Simulation summary

With r2SCAN, we obtain for antimony substituting for sulfur in ordered ZnSe0.25S0.75 (P-43m, #215) (alloy with ordered site occupancies) (remark: this charge state isn't settled) a Sb–S nearest-neighbour bond length for charge +5 of 2.51 Å, an off-centre displacement of the Sb atom at charge +5 of 1.86 Å, a Sb–Zn nearest-neighbour bond length for charge 0 of 2.52 Å and an off-centre displacement of the Sb atom at charge 0 of 0.04 Å.